{"compound": "hydroxylated m-HfO2(001) (7.6 bridging OH/nm²) after adsorption of 5.7 HCl/nm²", "system": "in-plane supercell area: 1.05 nm2", "method": "r2SCAN+rVV10", "remark": "a rebuilt layer, which a real surface needn't reach; from a provisional projection", "H-O ICOHP (avg.), added H attached to 1 O [eV]": -8.96, "ICOBI-derived mean bond order of H–O bonds formed by added H having 1 O in the first coordination shell": 0.73}
{"compound": "initially bare anatase TiO2(101) surface at an adsorbed HCl coverage of 2.6 nm⁻²", "system": "in-plane supercell area: 1.16 nm2", "method": "r2SCAN+rVV10", "remark": "from a provisional projection", "H-O ICOHP (avg.), added H attached to 1 O [eV]": -9.23, "ICOBI-derived mean bond order of H–O bonds formed by added H having 1 O in the first coordination shell": 0.76}